Simulation summary

[HSE06] RuCo2PtAl4 [R-3m]: calculated Eg = 0.0 eV